Computed values

Aniline adsorbed on (101) surface of α-cristobalite SiO2 at a coverage of 4.9 NH2 nm⁻² (lateral cell area: 1.63 nm²) was studied in optB88-vdW//r²SCAN+rVV10 (remark: not checked against measurements; the slab has a lower form; the surface is metastable, as it has a lower form), where its molecular adsorption energy (negative if bound) equals -0.82 eV.
(ethylcyclopentadienyl)(pyrrolyl)ruthenium adsorbed on a full inhibitor layer of (dimethylamino)trimethylsilane (bound by SiMe3(NMe2) → SiC5H14N* + ½ H2; 1.9 per nm²) on clean (0001) facet of Ru (lateral cell area: 1.57 nm²) was studied in r²SCAN+rVV10 (remark: not checked against measurements), where its molecular adsorption energy (negative if bound) equals -0.72 eV.
Isopropoxodimethylaluminium adsorbed on a full inhibitor layer of acetic acid (bound by AcOH → C2H3O2* + ½ H2; 7.4 per nm²) on clean (110) facet of W (lateral cell area: 1.48 nm²) was studied in r²SCAN+rVV10 (remark: not checked against measurements), where its molecular adsorption energy (negative if bound) equals -1.51 eV.
RuO4 adsorbed on a full inhibitor layer of trichloro(propyl)silane (bound by Si(nPr)Cl3 + H* → SiC3H7Cl2* + HCl; 2.6 per nm²) on amorphous Si3N4 with 4.3 NH2 and 4.3 NH per 100 Å² of surface (lateral cell area: 1.16 nm²) was studied in HSE06-D3(BJ)//r²SCAN+rVV10 (remark: not checked against measurements; one patch of a glass that a learned potential made; the slab has a lower form), where its molecular adsorption energy (negative if bound) equals -0.40 eV.
Within rev-vdW-DF2//r²SCAN+rVV10, (dimethylamino)dimethyl(octyl)silane adsorbed on a-Al2O3 (7.2 OH/nm²) (lateral cell area: 2.22 nm²) (remark: not checked against measurements; crowded by its periodic images; one patch of a glass that a learned potential made; the slab has a lower form) is found to have a molecular adsorption energy (negative if bound) of -1.51 eV.